DFT results

| compound | symmetry | functional | result |
|---|---|---|---|
| Zn3(AsO4)2 | No. 15 | r2SCAN | average Zn Bader charge 1.40 e; average As Bader charge 2.85 e; average O Bader charge -1.24 e |
| Co(C4H6N8)(N3)2 | P-1 | r2SCAN+rVV10 | hydrostatic pressure coefficient of the energy gap -53.4 meV/GPa; theoretical volume deformation potential of the band gap aV 1.27 eV; theoretical direct band gap deformation potential ∂Eg,dir/∂ln V 0.91 eV; d ln μ/d ln V of the magnetic moment μ -0.03; hydrostatic bulk modulus 23.7 GPa |